| crystal | method | work per unit area to separate the interface into two free surfaces [J/m^2] | shortest film–substrate distance [Å] | dipole potential step across the interface [eV] |
|---|---|---|---|---|
| tetragonal Cu₂ZnSiTe₄(001) on top of cubic SrTiO₃(100) | r2SCAN+rVV10 | 0.665 | 1.92 | 1.92 |
| monoclinic ScNbO₄(110) on top of orthorhombic RbO(001), fit 2 | r2SCAN+rVV10 | 0.241 | 3.03 | 2.06 |
| Pnma LaBO3(101) on P21/c TaON(100) | r2SCAN+rVV10 | 1.46 | 2.08 | -1.70 |
| Pa-3 ZnSe2(100) on P4/nmm ThOS(001) | r2SCAN+rVV10 | 0.384 | 2.40 | -0.0407 |